Relaxed structures from a DFT study of cleavage through a sheet of Li on Cu sites in the (100) plane of Cu (Fm-3m); 3.92 Li per nm² or 1 per 4 primitive cells of the plane, neutral cell, cut between atomic planes 1.79 Å apart

They can include metastable forms, forms that only their symmetry keeps from distorting, and reference structures, such as a clean host or a free molecule. Many lattices were held, and may come from another functional. Learned potentials proposed many of the starting structures, and made any amorphous part.

A slab (31 Cu and 1 Li atoms), relaxed in r2SCAN with the first 8 atoms held:
32
Lattice="5.0534 0 0 0 5.0534 0 0 0 25" pbc="T T F"
Cu 0 0 11.61
Cu 2.527 0 11.61
Cu 0 2.527 11.61
Cu 2.527 2.527 11.61
Cu 1.263 1.264 13.397
Cu 3.79 1.264 13.397
Cu 1.263 3.79 13.397
Cu 3.79 3.79 13.397
Cu 1.266 1.266 6.281
Cu 3.788 1.266 6.281
Cu 1.266 3.788 6.281
Cu 3.788 3.788 6.281
Cu 0 0 8.017
Cu 2.527 0 8.016
Cu 0 2.527 8.016
Cu 2.527 2.527 8.018
Cu 1.264 1.264 9.815
Cu 3.79 1.264 9.815
Cu 1.264 3.79 9.815
Cu 3.79 3.79 9.815
Cu 0 0 15.198
Cu 2.527 0 15.189
Cu 0 2.527 15.189
Cu 2.527 2.527 15.191
Cu 1.253 1.253 16.987
Cu 3.801 1.253 16.987
Cu 1.253 3.801 16.987
Cu 3.801 3.801 16.987
Cu 2.527 0 18.656
Cu 0 2.527 18.656
Cu 2.527 2.527 18.71
Li 0 0 19.217

A periodic cell of the crystal with a sheet of the guest (Cu31Li), relaxed in r2SCAN with its height free:
{"group": "P4/mmm", "cell": {"a": 5.053, "c": 14.33}, "sites": [["Cu", "1a", 0, 0, 0], ["Cu", "1c", 0.5, 0.5, 0], ["Cu", "1d", 0.5, 0.5, 0.5], ["Cu", "2e", 0, 0.5, 0.5], ["Cu", "2f", 0, 0.5, 0], ["Cu", "2g", 0, 0, 0.2511], ["Cu", "2h", 0.5, 0.5, 0.2479], ["Cu", "4i", 0, 0.5, 0.2497], ["Cu", "8r", 0.2494, 0.2494, 0.1248], ["Cu", "8r", 0.2512, 0.2512, 0.3742], ["Li", "1b", 0, 0, 0.5]]}
